{"compound": "Mg6LaCu2", "space_group": "P4/mmm, #123", "method": "r2SCAN", "density of states within about 0.4 eV of the Fermi level [states/eV per atom]": 0.503}
{"compound": "NbAu", "space_group": "Cmme", "method": "SevenNet-l3i5 (machine-learned potential)", "remark": "doubtful: it relaxed to a cell whose proportions differ from the given one's by over 8%; without LO-TO splitting", "highest zone-center phonon frequency [cm⁻¹]": 195}
{"compound": "zircon lutetium vanadate", "system": "(100) face, t_film = 7.0 Å", "measured": "bulk LuVO4 (I41/amd): band gap = 3.8 eV (single crystal)", "method": "r²SCAN+D3(BJ)-ATM", "calculated smallest direct gap [eV]": 3.705}
{"compound": "Ni2Cu", "space_group": "C2/c", "method": "HSEsol", "remark": "doubtful: the cells may be in different spin or electronic states, so their differences needn't come from the stated change", "density of states within about 0.2 eV of the Fermi level [states/eV per atom]": 0.326, "spin polarisation near the Fermi level [%]": -28.64, "largest spin moment on one atom [μB]": 0.911}
{"compound": "Ba2CuO3", "space_group": "Immm, #71", "system": "point defect Hf_Ba, 1 out of 10", "method": "AM05", "remark": "doubtful: it includes the strain energy of another functional's geometry", "substitution energy [eV]": -2.0}
{"compound": "RbAuSeS2", "space_group": "C2/c, #15", "system": "(100) face, t_film = 12.1 Å", "method": "HSE06", "mean distance to the nearest neighbour [Å]": 2.461, "shortest distance between two atoms [Å]": 2.201}
{"compound": "ordered Na0.5Li0.5RaAgAs2", "space_group": "C222, #21", "method": "r2SCAN", "volume [Å³ per atom]": 25}
{"compound": "CsAuC2", "space_group": "P4/mmm, #123", "system": "(110) face, t_film = 16.7 Å", "method": "PBEsol", "electron affinity [eV]": 3.0}
{"compound": "IrPdSi2", "space_group": "Pmc2_1, #26", "method": "OFR2", "remark": "doubtful: it includes the strain energy of another functional's geometry", "formation energy [eV per atom]": -0.6}
{"compound": "Na2Li2IrO4", "space_group": "C2/m", "method": "LDA", "largest spin moment on one atom [μB]": 0.578}
{"compound": "BiIn3Sb2Te9", "space_group": "Cm, #8", "system": "sheet, layer count 2", "method": "rVV10", "remark": "doubtful", "ionization potential [eV]": 5.3}
{"compound": "BeZnTe2", "space_group": "Pmc2_1, #26", "system": "(010) face, t_film = 21.4 Å", "method": "r²SCAN+rVV10", "calculated band gap [eV]": 2.1}
{"compound": "WPtAu", "space_group": "P4/nmm, #129", "system": "(100) face, t_film = 5.5 Å", "method": "HSEsol", "work function [eV]": 5.1}
{"compound": "AuCu3-type uranium trialuminide", "system": "point defect H_i^{×}, in the uranium-rich limit, using a cell of 32 atoms", "method": "LDA", "remark": "doubtful: it includes the strain energy of another functional's geometry", "formation energy [eV]": -0.5}
{"compound": "Sc6Ru5Sn", "space_group": "Immm, #71", "method": "PBEsol", "bulk modulus [GPa]": 144}
{"compound": "Pt2Ni5Ga2", "space_group": "C2/m, #12", "system": "(100) face, t_film = 10.5 Å", "method": "HSE06", "work function [eV]": 4.6}